Simulation summary

When the reaction N-AlMeCl* + N2H4 → N-AlCl(NHNH2)* + CH4 (co-reactant's ligand exchange; following N-H* + AlMe2Cl → N-AlMeCl* + CH4; the grafted Al is bonded to one N and two NH2 of the surface) on β-Si3N4(0001) with 6.0 NH2 and 6.0 NH per nm² (1.50 nm² cell) is calculated with r2SCAN+rVV10, the Al–N interatomic distance for the new bond in the product structure is 1.84 angstrom. We ran r2SCAN+rVV10 on the 4H-SiC(000-1) slab whose top C atoms each carry one H, after adsorbing 6.1 H per nm² (0.98 nm² cell) (remark: a rebuilt layer, which a real surface needn't reach; from a provisional projection; on the hexagonally stacked one of this polytype's two terraces) and found that its ICOHP before modification, averaged over the intact back bonds between C and lifted surface Si bound to 3 added H is -7.27 eV and its mean ICOHP of unbroken Si–C backbonds after surface modification (lifted surface Si bound to 3 added H) is -6.70 eV.